First-principles data

* rhombohedral B2 C1 Te1 [R3m], 2D form, 4 layers: r2SCAN+rVV10+SOC density of states N(E) averaged over approximately EF ± 0.2 eV 0.225 states/eV per atom
* monoclinic Rh1 Ru1 [C2], (100) face, 12.6 Å film: DFT (PBEsol) density of states N(E) averaged over approximately EF ± 0.2 eV 1.143 states/eV per atom
* tetragonal SnO: PBE+D3(BJ) density of states N(E) averaged over approximately EF ± 0.2 eV 0.041 states/eV per atom
* YCl [R-3m], sheet, 1 layer: LDA (VWN)+SOC density of states N(E) averaged over approximately EF ± 0.2 eV 1.727 states/eV per atom
* rhombohedral Ni₃C, (101̄0) face, 3.9 Å film: DFT (PBEsol) density of states N(E) averaged over approximately EF ± 0.2 eV 1.110 states/eV per atom
* orthorhombic Hf1 N5 Ti4 [Immm]: DFT (PBE) density of states N(E) averaged over approximately EF ± 0.2 eV 0.418 states/eV per atom
* tetragonal Cu1 O1 [P4₂/mmc]: rev-vdW-DF2 density of states N(E) averaged over approximately EF ± 0.2 eV 0.539 states/eV per atom, ⟨vF⟩ 3.067 10⁵ m/s
* tetragonal Co2 Ni1 Si6 [I4/mmm], (100) face, 7.5 Å film: DFT (PBE) density of states N(E) averaged over approximately EF ± 0.2 eV 0.525 states/eV per atom
* B27 TiSi, (100) face, 12.9 Å film: DFT (r2SCAN) density of states N(E) averaged over approximately EF ± 0.2 eV 0.467 states/eV per atom
* orthorhombic Mo2 W1 [Fmmm], (100) face, 7.8 Å film: DFT (r2SCAN) density of states N(E) averaged over approximately EF ± 0.2 eV 0.886 states/eV per atom
* HfTiB2 [Pmn21], (100) surface, 9.4 Å film: DFT (PBEsol) density of states N(E) averaged over approximately EF ± 0.2 eV 0.585 states/eV per atom
* hexagonal Cd1 Pb1 [P6̄m2], (112̄0) face, 5.1 Å film: PW91 (remark: doubtful) density of states N(E) averaged over approximately EF ± 0.2 eV 0.500 states/eV per atom
* orthorhombic Co1 Ni1 W2 [Pmmm], (110) face, 6.4 Å film: DFT (PBEsol) density of states N(E) averaged over approximately EF ± 0.2 eV 1.105 states/eV per atom
* trigonal Cu1 Pd3 Sn4 [P3̄m1], (101̄0) face, 10.7 Å film: optB88-vdW density of states N(E) averaged over approximately EF ± 0.2 eV 0.397 states/eV per atom
* monoclinic Al4 Cu3 [C2/m], (100) face, 13.0 Å film: DFT (r2SCAN) density of states N(E) averaged over approximately EF ± 0.2 eV 0.324 states/eV per atom
* monoclinic Co1 Cu1 [C2/m]: DFT (r2SCAN) density of states N(E) averaged over approximately EF ± 0.2 eV 0.587 states/eV per atom, ⟨vF⟩ 4.053 10⁵ m/s, electron spin polarization in an energy window around EF -51.57 %, largest on-site spin moment 1.814 μ_B
* NbWCN [Cm], (010) surface, 4.4 Å film: DFT (LDA) density of states N(E) averaged over approximately EF ± 0.2 eV 0.821 states/eV per atom
* tetragonal C1 Cr2 N1 Nb2 [P4mm]: DFT (PBEsol) density of states N(E) averaged over approximately EF ± 0.2 eV 0.428 states/eV per atom, polycrystalline shear modulus in the Voigt-Reuss-Hill approximation 170.1 GPa, VRH-averaged elastic modulus E 428.8 GPa, stiffness matrix element C11 540.5 GPa, stiffness matrix element C12 228.5 GPa, stiffness matrix element C13 157.7 GPa
* rhombohedral Pb1 Se2 Sn1 Te1 [R3m]: r2SCAN+rVV10 density of states N(E) averaged over approximately EF ± 0.2 eV 0.268 states/eV per atom
* cubic Au1 Bi2 [Fm3̄m], (111) face, 12.3 Å film: r2SCAN+D4 density of states N(E) averaged over approximately EF ± 0.2 eV 0.588 states/eV per atom
* orthorhombic Ti1 W1 [Cmmm], (010) face, 9.0 Å film: DFT (PBE) density of states N(E) averaged over approximately EF ± 0.2 eV 1.409 states/eV per atom
* VAsBr [P3m1]: DFT (LDA) density of states N(E) averaged over approximately EF ± 0.2 eV 0.790 states/eV per atom, ⟨vF⟩ 2.181 10⁵ m/s, electron spin polarization in an energy window around EF 23.13 %, largest on-site spin moment 0.750 μ_B
* orthorhombic Ag2 Pd1 Sn1 [Pmmn], (100) face, 7.0 Å film: DFT (PBEsol) density of states N(E) averaged over approximately EF ± 0.2 eV 0.408 states/eV per atom
* orthorhombic Ni1 Si2 Ti1 [Pmn2₁], (100) face, 3.8 Å film: DFT (r2SCAN) density of states N(E) averaged over approximately EF ± 0.2 eV 0.577 states/eV per atom
* WC-type MoP: MS2 density of states N(E) averaged over approximately EF ± 0.2 eV 0.373 states/eV per atom, ⟨vF⟩ 6.385 10⁵ m/s
* 1T-PtSe₂ [P3̄m1]: DFT (r2SCAN) density of states N(E) averaged over approximately EF ± 0.2 eV 0.200 states/eV per atom
* rock-salt HfN, (001) face, 13.5 Å film: DFT (PBEsol) density of states N(E) averaged over approximately EF ± 0.2 eV 0.271 states/eV per atom
* cubic Ti [Fm3̄m]: DFT (PBEsol) density of states N(E) averaged over approximately EF ± 0.2 eV 1.653 states/eV per atom, ⟨vF⟩ 3.555 10⁵ m/s
* orthorhombic Ga1 Nb2 Rh1 [Pmmm], (110) face, 11.6 Å film: DFT (PBEsol) density of states N(E) averaged over approximately EF ± 0.2 eV 0.731 states/eV per atom
* monoclinic Ni3 Sn4 [C2/m]: DFT (LDA) density of states N(E) averaged over approximately EF ± 0.2 eV 0.450 states/eV per atom
* orthorhombic Mo1 Ta1 W1 [Fmm2]: DFT (PBE) density of states N(E) averaged over approximately EF ± 0.2 eV 0.490 states/eV per atom, ⟨vF⟩ 7.353 10⁵ m/s
* tetragonal Cu1 La2 Si1 [P4/mmm]: DFT (LDA) density of states N(E) averaged over approximately EF ± 0.2 eV 0.767 states/eV per atom